DFT results

| Compound | Space group | System | Functional | Remark | Result |
|---|---|---|---|---|---|
| clean Cu₂O(111) surface | - | ordered monolayer of the carboxylic acid C13H10O2 (R-COOH → RCOO* + H*, R = biphenyl-4-yl, H* on a surface anion), Γ = 3.23 molecules nm⁻², 1/cell | rev-vdW-DF2 | this kind of calculation missed its lab check; such tilts were far too large; a non-stoichiometric surface may be more stable; protons moved, so the layer isn't quite the equation's product; includes a rearrangement of the surface | tilt of the tails from the surface normal 44 degrees |
| a 3-atom Au cluster on Ru(0001), with a full layer of H in fcc hollows | - | lowest form found, unreacted with the surface | PBEsol | the same calculation in r2SCAN+rVV10 missed its lab check; rests on an intact structure that is metastable against reacting with the surface | binding energy per atom against isolated adatoms (positive if bound) 0.55 eV; energy to detach one atom as an isolated adatom 1.53 eV |
| Al(111) with 0.9 F per nm² on its terrace | - | etch step *Al + *F → AlF(g) (the Al is an adatom, and takes F from the terrace), 1.10 nm² cell | transition-state theory on r2SCAN+rVV10 | not checked against measurements; a higher saddle may lie on the way; the products lie above the transition state | log10 of the rate constant of crossing the barrier in s⁻¹ (25 °C) 11.6; log10 of the rate constant of crossing the barrier in s⁻¹ (250 °C) 11.9; log10 of the rate constant of crossing the barrier in s⁻¹ (600 °C) 12.1 |
| tetragonal (P42/nmc) ZrO2 with Ce on 6.25% of the cation sites, with the dopants filling adjacent cation planes in turn, normal to the polar phase's c axis | - | stress-free, Zr30Ce2O64 cell | r2SCAN+rVV10 | - | volume per cation site 33.99 Å³ |
| ZrO₂:(Gd,F) in the polar Pca2₁ phase, 3.12% cation-site Gd and 1.56% anion-site F | - | zero pressure, single Zr₃₁GdO₆₃F SQS realization, uniform (no nucleation or domain walls) switching via Pbcm with through-plane O displacement past the cations | r2SCAN+rVV10 | not checked against measurements | switching barrier 126.8 meV per formula unit; energy of the reversed state relative to the start, with the dopants left in place -0.1 meV per formula unit; spontaneous polarization (half the charge switched along c) 65.4 μC/cm² |
| gas-phase dissociative ionization e⁻ + SiH3(OMe) → SiH3 + OCH3⁺ (rearranged) + 2 e⁻ | - | - | CCSD(T)//ωB97X-D3(BJ) | not checked against measurements | thermochemical threshold energy at 0 K 11.87 eV |
| fcc Ir | Fm-3m | Ru on Ir's site next to a vacancy of Ir, in the lowest form on its migration path | PBEsol | a rival form or path lies close; this method missed its lab check | relaxation volume -6.1 Å³ |
| Si(001) with an overlayer of SiO₂ (model 3) | - | Si atom (bonded to 1 O at 1.64 Å and 3 Si at 2.32 to 2.35 Å; 2.9 Å from the defect's centre; 2.4 Å into the Si from the interface) at a regular Si-Si bond with added F (charge +1; 0.6 Å into the Si from the interface) in a stack | PBEsol ΔSCF on HSE06 geometries | atoms' shifts narrowly missed their lab check; one small model of the interface; the passivant doesn't stay bonded at the defect; the named bond stays whole, and another breaks; the frozen core made Si's shifts 12% too large in test molecules | core-level Si 2p binding-energy shift (relative to the same atom without the defect) 0.22 eV; initial-state part of the Si 2p shift (relative to the same atom without the defect) 0.33 eV; final-state (screening) part of the Si 2p shift (relative to the same atom without the defect) -0.11 eV |
| (101) face of alpha-cristobalite SiO₂ carrying 4.9 hydroxyls per square nanometre as single silanols | - | surface O atom (bonded to Si, and to Ga of the adsorbate; 0.3 Å below the adsorbate-free surface's top heavy atom) beside the adsorbed product of the step O-H* + GaMe3 → O-GaMe2* + CH4, 0.61 nm⁻² coverage | PBEsol ΔSCF on r2SCAN+rVV10 geometries | its lab check passed, but had no case like this; the product may have lower forms | core-level O 1s binding energy (from the vacuum level of the adsorbate-free surface, calibrated to one measured line) 536.45 eV; core-level O 1s binding-energy shift (relative to the substrate's own line) -1.49 eV |
| gaseous Ga(OMe) | - | name: methoxogallium | ωB97X-D3(BJ) | - | zero-point energy 1.107 eV; lowest harmonic wavenumber 31 cm-1; highest harmonic wavenumber 3082 cm-1 |
| bare Rh(111) | - | O atom (bonded to C and Si, and to Rh of the surface) of intact adsorbed SiMe3(OMe), coverage 1.01 per nm² | PBEsol ΔSCF on r2SCAN+rVV10 geometries | not checked against measurements | core-level O 1s binding-energy shift (relative to O bonded to C and Si in gaseous SiMe3(OMe), after adding the adsorbate-free surface's work function) -0.17 eV |
| amorphous SiN:H containing 20 at.% hydrogen (modeled as Si₄₄N₆₂H₂₆) | - | reaction Si-N + H2 → Si-H + H-N of one molecule with one Si-N bond, bond selected as typical, Si–N distance 1.8 Å, first shell of 4 N for the attacked Si and 3 Si for the leaving N, Si–N–Si angles involving the bond 113°, 140° | transition-state theory on r2SCAN+rVV10 | not checked against measurements; the glass is a bond-switching model; no tunnelling or back reaction | log10 of the prefactor in s⁻¹ (including the zero-point term, 900 °C) 11.6 |
| amorphous Al2O3 with 7.2 OH per nm², carrying the product of MoF6 → MoF5* + F* (with one of the surface's O pulled off it and onto the Mo in the product's settled form, so that the unit has no bond to the surface) | - | reaction MoOF5* + H2 → MoHOF4* + HF, A = 1.11 nm², P = 10 Pa | transition-state theory on r2SCAN+rVV10 | not checked against measurements; one patch of a glass that a learned potential made; the precursor's own reaction is doubtful; the slab has a lower form | log10 of the rate constant of desorption of the gaseous product in s⁻¹ (250 °C) 11.2; log10 of the reaction probability per collision (250 °C) -17.9 |
| two-atom system of uncharged Ni and Ru in free space | - | lowest state found, E(AB) − E(A) − E(B) | scalar-relativistic MP2 | not checked against measurements | interaction energy (0.3 Å apart) 7890.8 eV; interaction energy (0.35 Å apart) 5301.5 eV; interaction energy (0.4 Å apart) 3674.2 eV; interaction energy (0.45 Å apart) 2622.0 eV; interaction energy (0.5 Å apart) 1925.5 eV; interaction energy (0.6 Å apart) 1022.7 eV |
| rutile tin(IV) oxide | P4₂/mnm, no. 136 | Sb on the Sn site next to N on the O site, charge 0, atom: O with 1 Sb at 2.03 Å and 2 Sn at 2.10 to 2.11 Å, 2.0 Å from the defect | PBEsol ΔSCF on r2SCAN geometries | such values missed their lab check | core-level O 1s binding-energy shift (relative to the perfect crystal) 0.29 eV |
| borophosphosilicate glass with a 3:2:14 molar ratio of boron to phosphorus to silicon (model composition Si₂₈B₆P₄O₇₅) | - | one Kr atom, in the ring of 7 Si, 1 B, 3 P and 11 O atoms forming one cell's bottleneck, centered 2.3 Å from the closest atom of the undeformed glass, with a closest contact of 2.76 Å between Kr and O | rev-vdW-DF2 on r2SCAN+rVV10 geometries | not checked against measurements; the glass is a bond-switching model | barrier to permeation (highest point of the easiest path through the glass, relative to the free gas) 1.10 eV; barrier to diffusion (highest point of the easiest path through the glass, relative to the lowest site) 1.28 eV |
| a-In–Ga–Zn–O with cation ratio In:Ga:Zn = 5:1:3 | - | In atom (bonded to 6 O at 2.07 to 2.50 Å), defect-free, melt-quenched sample 4 | r²SCAN | such values missed their lab check, which had only other elements; a learned potential made the glass | quadrupole coupling C_Q of ¹¹⁵In -266 MHz; field-gradient asymmetry η 0.88 |
| the gas-phase reaction SiH2(NMe2)2 + NH3 → SiH2(NH2)(NMe2) + HNMe2 | - | - | ωB97M(2)//PBE0-D3(BJ) | not checked against measurements | reaction enthalpy at 298 K 5.8 kJ/mol |
| fluorinated (111) facet of bixbyite In₂O₃ carrying 3.4 F per square nanometre | - | reaction InCl* + F* + HCl(g) → InCl2* + HF(g) at a top In atom (originally bonded to 3 O and 3 F), surface area of 1.78 nm² per cell | r2SCAN+rVV10 | not checked against measurements; a state may be metastable | reaction energy of the ligand's uptake -0.31 eV |
| ZrO₂, antipolar o-phase (Pbca), Ca on 3.12% of cation sites, 1.56% of O sites vacant for charge compensation and another 1.56% of O sites vacant without compensation | - | relaxed lattice parameters and positions (zero stress), one Zr₃₁CaO₆₂ SQS, no configurational averaging | r²SCAN | not checked against measurements | shortest edge of the pseudocubic cell 5.048 Å; middle edge of the pseudocubic cell 5.112 Å; longest edge of the pseudocubic cell 5.269 Å |
| formation of surface-bound cyclopentadiene and H* from cyclo[CH₂CH₂CHCHCH]* on NiSi(111) terminated by both nickel and silicon | - | - | harmonic transition-state theory on rev-vdW-DF2 | this method missed its lab check on barriers | log10 of the forward rate constant in s⁻¹ (200 °C) 0.4; log10 of the forward rate constant in s⁻¹ (300 °C) 2.6; log10 of the forward rate constant in s⁻¹ (400 °C) 4.1; log10 of the backward rate constant in s⁻¹ (300 °C, per site at unit coverages) 4.8 |
| planar-constrained hexagonal h-GaN with 33.3% of the cations replaced by Sc | - | epitaxially strained to the (0001) plane of the wurtzite phase at +3% biaxial strain, single Ga₃₂Sc₁₆N₄₈ SQS | r2SCAN+rVV10 | not checked against measurements | energy relative to the wurtzite film 174.6 meV per formula unit |
| 4-layer-thick MoS₂ film with an AbA–CaC–AcA–CaC stacking pattern | - | stacking sequence read from the bottom up, capital letters denote anions | rev-vdW-DF2 with spin-orbit coupling | not checked against measurements | share of the conduction band minimum on layer 1 from the bottom 10 %; share of the conduction band minimum on layer 2 from the bottom 37 %; share of the conduction band minimum on layer 3 from the bottom 35 %; share of the conduction band minimum on layer 4 from the bottom 18 % |
| amorphous In-Ga-Zn oxide (In:Ga:Zn = 4:2:3) | - | O atom (bonded to 1 In, 1 Ga and 1 Zn at 1.83 to 2.18 Å), defect-free, quenched sample 6 | r2SCAN with semicore states | such values missed their lab check; a learned potential made the glass | quadrupole coupling C_Q of ¹⁷O 5.50 MHz |